DFT results

formula & space group & method & calculated non-polar reference's band gap [eV] \\
\hline
Sr5OS4 & I4 & r2SCAN+rVV10 & 2.88 \\